Simulation summary

Calculations on a C atom (bonded to 3 H and N; one of 6 alike) of intact adsorbed HfCp(NMe2)3 on amorphous HfO$_{2}$ surface with F at an areal density of 6.7 atoms/nm² (0.84 nm⁻² coverage) with HSE06 ΔSCF on r²SCAN+rVV10 geometries (remark: not checked against measurements; one small patch, and a learned potential made the glass; the surface is metastable, as it has a lower form) yield a ΔE$_{B}$(C 1s) relative to C bound to one N and 3 H in gaseous (C5H5)Hf[N(CH3)2]3 of 0.41 eV.
With RPBE on rescaled r²SCAN geometries, we obtain for a freestanding NW (wire axis ∥ [001], D = 0.48 nm) of TiSi (titanium monosilicide) (Pnma, orthorhombic) (periodic Ti$_{3}$Si$_{3}$ cell of 6 atoms, current parallel to the wire, at 300 K) (remark: not checked against measurements; partly reconstructed from the ideal cut; functionals differ widely on its moments; very sensitive to the Fermi level; another spin state competes) a majority-spin fraction of the ballistic conductance of 51 %.
With LAK on r²SCAN geometries, we obtain for an In atom (bonded to 6 O; 3.54 Å from the defect) at interstitial H (charge -1; as a hydroxyl; nearest metals Ga at 2.3 Å, Ga at 2.5 Å, In at 2.6 Å, In at 3.1 Å and In at 3.2 Å) in non-crystalline In–Ga–Zn oxide with [In]:[Ga]:[Zn] = 3:2:1 (remark: such values missed their lab check, which had only other elements; a learned potential made the glass; metals trap two of the electrons, and in HSE06 such forms are almost never as stable as charge +1; includes a lasting rearrangement of the glass) a ¹¹⁵In quadrupole coupling C_Q (eQV_zz/h) of -193 MHz.
Calculations on Al(CH3CH(CH2)CH3)2(hfac) adsorbed on Al/Cu-terminated η2-CuAl(001) (axes b < c < a) (hfac: hexafluoroacetylacetonate) with rev-vdW-DF2 (remark: this method missed its lab check) yield a chemisorption or physisorption energy (negative if bound) of -3.02 eV and a formation energy with Al(s), CH$_{4}$(g), H$_{2}$O(g), HF(g) and H$_{2}$(g) as reference species of 10.02 eV.
With ωB97M-V//ωB97X-D3(BJ), we obtain for the gas-phase dissociation TiH(vinyl)3⁻ (rearranged) → TiH(vinyl)2 + C2H3⁻ (remark: not checked against measurements; unsure, as CCSD(T) disagrees) a reaction energy for dissociation at 0 K of 3.13 eV.
Calculations on a 16-formula-unit rock-salt MgO cell with 2 Sc on the Mg sublattice and 1 empty Mg site (lowest-energy supercell configuration found, free of stress, orthorhombic Fmm2) with r²SCAN+rVV10 (remark: not checked against measurements) yield a mean distance between magnesium and its coordinating neighbours of 2.102 angstrom, a shortest Mg bond length of 1.970 angstrom, a Mg-site ECoN of 5.9, a maximum Mg displacement from the ideal position of 0.12 angstrom, a mean distance between scandium and its coordinating neighbours of 2.088 angstrom and a shortest Sc bond length of 2.031 angstrom.
Calculations on a C atom (bonded to 3 H and C; C-C 1.53 Å; one of 3 alike) of intact adsorbed Hf(NEtMe)4 on fluorine-terminated (101) surface of α-cristobalite SiO$_{2}$ with 4.9 F atoms/nm² (0.61 nm⁻² coverage) with PBEsol ΔSCF on r²SCAN+rVV10 geometries (remark: its lab check passed, but had no case like this) yield a C 1s BE (vs. E$_{vac}$ of the adsorbate-free surface, one-point calibration to experiment) of 290.62 eV.
With B2GP-PLYP-D3(BJ)//ωB97X-D3(BJ), we obtain for the gas-phase dissociative ionization e⁻ + W(CO)4(PMe3) → W(CO)3(PMe3) + CO⁺ + 2 e⁻ (remark: not checked against measurements) a reaction threshold energy from thermochemistry at 0 K of 16.10 eV.